DFT results

S6Se2Ta3W (space group Imm2), point defect V_{Se}^{0}, 24-atom cell by rVV10 -> average DOS within approximately ±0.4 eV of the Fermi level 0.380 states/eV per atom
Ag3Pd (space group P63/mmc), point defect V_{Pd}^{0}, 24-atom cell by r²SCAN+SOC -> average DOS within approximately ±0.4 eV of the Fermi level 0.266 states/eV per atom
(010) AlCo2Zr2 surface (space group Immm), 15.6 Å film by r2SCAN -> average DOS within approximately ±0.2 eV of the Fermi level 0.785 states/eV per atom
zincblende cadmium sulphide (space group F-43m), point defect Hf_{Cd}, 1 in 16 by AM05 (remark: doubtful: the moment doesn't fit the electron count, so bands are partly filled on this k-mesh) -> net magnetic moment of the simulation cell (spin only) 0.953 μ_B, largest on-site spin moment 0.424 μ_B
Ni3RuTi4 (space group P4/mmm), point defect Co_{Ni} (site 2 of 3), 1 in 12 by AM05 (remark: doubtful: it includes the strain energy of another functional's geometry) -> ΔE_sub 0.01 eV
AlInSrTe4, film with its surfaces parallel to the (100) planes, about 12 Å thick (on the ordered crystal's own axes), with S for the outermost Te by HSE06 -> theoretical Eg (direct) 2.174 eV
MgSnGe2O6 (space group C2/c), (001) surface, 10.7 Å film by LDA -> electron affinity 3.56 eV
AgO2Rb2STl3 (space group Pmm2) by PBEsol (remark: doubtful: the cell and its end members may not have kept one structure) -> ΔH_mix relative to Rb5AgO2S (P4/mmm) and Tl5AgO2S (P4/mmm) 2.568 meV atom⁻¹